First-principles data

| formula | system | theory | remark | result |
|---|---|---|---|---|
| OH/H-terminated Si0.5Ge0.5(100) (Si-OH and Ge-H on every dimer, alternating from side to side along the row) | reaction Ge-H* + MoOCl4 → Ge-Cl* + MoHOCl3, cell footprint 1.22 nm² | rev-vdW-DF2//r2SCAN+rVV10 | r2SCAN+rVV10 missed its lab check on barriers; an electron probably moves on adsorption; one random arrangement of the alloy | transition-state energy relative to the adsorbed state 1.00 eV |
| Si(100)-(2×1), with one H on each dimer atom, carrying the product of Si-H* + Ru(cymene)(chd) → Si-Ru(cymene)(chd·H)* | reaction Ru(cymene)(chd·H)* + H2 → RuH(cymene)* + chd·H2, cell footprint 1.18 nm² | rev-vdW-DF2//r2SCAN+rVV10 | not checked against measurements; a lower path may exist; the precursor's own reaction is doubtful; the saddle may be that of another motion | transition-state energy relative to the adsorbed state 1.00 eV; E_TS − E(separated reactants) 0.92 eV |
| Mo(110)-(2×1)-O (0.5 ML, threefold hollow sites) | reaction MoCl5 → MoCl4* + Cl* at a full inhibitor layer of butanethiol (bound by BuSH → C4H9S* + ½ H2; 5.0 per nm²), cell footprint 1.82 nm² | r2SCAN+rVV10 | not checked against measurements; from a constrained structure, not a true saddle; the adsorbed precursor is ionized, so this holds only at about one per cell | transition-state energy relative to the adsorbed state 2.51 eV |
| amorphous WO3 with 4.1 OH per nm² (a model of tungsten's native oxide) | reaction Mo(MeCp)(CO)2(NO) → Mo(CO)2(NO)* + MeCp* (Mo(MeCp)(CO)2(NO) = dicarbonyl(methylcyclopentadienyl)(nitrosyl)molybdenum), 1.46 nm² cell | r2SCAN+rVV10 | this method missed its lab check on barriers; from a constrained structure, not a true saddle; one patch of a glass that a learned potential made | transition-state energy relative to the adsorbed state 1.43 eV; E_TS − E(separated reactants) 0.55 eV |
| bare (100) face of TiN | reaction Ru(tmm)(CO)3 → Ru(tmm)(CO)2* + CO* (Ru(tmm)(CO)3 = tricarbonyl(trimethylenemethane)ruthenium) at a full inhibitor layer of phenylphosphonic acid (bound by PhPO3H2 → PC6H6O3* + ½ H2; 4.5 per nm²), cell footprint 1.78 nm² | rev-vdW-DF2//r2SCAN+rVV10 | not checked against measurements; from a constrained structure, not a true saddle; its electronic state is in doubt | transition-state energy relative to the adsorbed state 4.61 eV |
| 4H-SiC(0001), with one H on each top Si atom | reaction Ru(tmm)(CO)3 → Ru(tmm)(CO)2* + CO (Ru(tmm)(CO)3 = tricarbonyl(trimethylenemethane)ruthenium), 0.98 nm² cell | rev-vdW-DF2//r2SCAN+rVV10 | r2SCAN+rVV10 missed its lab check on barriers; on the hexagonally stacked one of this polytype's two terraces | transition-state energy relative to the adsorbed state 1.90 eV; E_TS − E(separated reactants) 1.59 eV |
| Ge(100)-2×1:H, with a single H on every dimer atom | reaction MoCl5 → MoCl4* + Cl*, cell footprint 1.28 nm² | optB88-vdW//r2SCAN+rVV10 | r2SCAN+rVV10 missed its lab check on barriers; a lower path may exist; an electron probably moves on adsorption | transition-state energy relative to the adsorbed state 1.07 eV |
| amorphous MoO3 with 4.1 OH/nm² (model of the native oxide on Mo) | reaction C4H9S* + H2 → BuSH + H* at a full inhibitor layer of butanethiol (bound by BuSH + OH* → C4H9S* + H2O; 4.1 per nm²), cell footprint 1.46 nm² | optB88-vdW//r2SCAN+rVV10 | r2SCAN+rVV10 missed its lab check on layers' densities and losses; a lower path may exist; one patch of a glass that a learned potential made | transition-state energy relative to the adsorbed state 1.42 eV; E_TS − E(separated reactants) 1.32 eV |